Simulation summary

* HfTiZr$_2$O$_2$ in P1, at 1.5 GPa: mBEEF D(E) averaged from about 0.4 eV below to about 0.4 eV above E$_F$ 0.320 states/eV per atom
* Mo$_2$Ru$_7$Co$_3$ in Pm: HSE06 D(E) averaged from about 0.4 eV below to about 0.4 eV above E$_F$ 0.565 states/eV per atom
* HfZr$_3$Mo$_2$Si$_4$ in Cm: optPBE-vdW D(E) averaged from about 0.4 eV below to about 0.4 eV above E$_F$ 0.407 states/eV per atom
* SrCa$_3$MgIn$_3$ in R$\bar{3}$m, R-3m order with 50% unlike pairs: r²SCAN D(E) averaged from about 0.4 eV below to about 0.4 eV above E$_F$ 0.487 states/eV per atom, total energy with respect to the R3m configuration with 50% unlike-atom pairs 8.116 meV atom⁻¹
* TaNb$_2$Ni$_2$Al$_7$ in Cm, +3% uniaxial strain along [010]: WC D(E) averaged from about 0.4 eV below to about 0.4 eV above E$_F$ 0.630 states/eV per atom
* CaPdIn$_4$ in Cmcm: BEEF-vdW D(E) averaged from about 0.4 eV below to about 0.4 eV above E$_F$ 0.383 states/eV per atom
* MgVN2 in R-3m, spins ferromagnetic: v2-sregTM D(E) averaged from about 0.4 eV below to about 0.4 eV above E$_F$ 0.357 states/eV per atom, spin polarization near the Fermi level 37.32 %, maximum spin magnetic moment on a single atom 0.724 Bohr magnetons
* Fe$_3$Co$_4$Ni$_5$ in P4/mmm: LAK D(E) averaged from about 0.4 eV below to about 0.4 eV above E$_F$ 0.588 states/eV per atom, spin polarization near the Fermi level -58.23 %, maximum spin magnetic moment on a single atom 3.186 Bohr magnetons